Computed values

| compound | symmetry | lab value | functional | calculated band-gap energy [eV] |
|---|---|---|---|---|
| InSb | Imm2 | InSb (sphalerite, F-43m): band gap 0.17 eV (300 K, direct) | DFT (PBE) | 0.00 |